Computed values

crystal, space group, method, remark, formation energy [eV per atom]
Sn6S5, C2/m, HSE06, doubtful: it includes the strain energy of another functional's geometry, -0.22
Ti3CAs, Cmcm, r2SCAN, -, -1.06